Computed values

Q: What does DFT-r2SCAN give for Al1 Pt1 Sm1 (Pnma, no. 62)?
A: The average Sm Bader charge is 1.52 e, the average Pt Bader charge is -2.94 e and the average Al Bader charge is 1.42 e.

Q: What does DFT-r2SCAN give for Ir3 Sc5 Y2 (Cmc2_1, no. 36)?
A: The plasma energy is 1.86 eV, the rms band velocity at the Fermi level is 1.64 ×10⁵ m/s, the interconnect figure of merit ρλ is 24.9 ×10⁻¹⁶ Ω m², the minimum unscreened plasma frequency is 1.05 eV, the ħω_p (max) is 2.63 eV and the figure of merit ρλ along the optimal transport axis is 13.2 ×10⁻¹⁶ Ω m².

Q: What does r2SCAN+U+rVV10 give for KVCl3 (P63/mmc)?
A: The calculated smallest valence-to-conduction band separation at the same k-point is 3.35 eV.

Task: estimate the r2SCAN+rVV10 result for Ce1 La2 Na3 S6 (C2/m, no. 12).
Answer: m_e* (⊥ ab) 0.77 m₀, electron effective mass along [100] 0.98 m₀ and effective electron mass in the b direction 0.99 m₀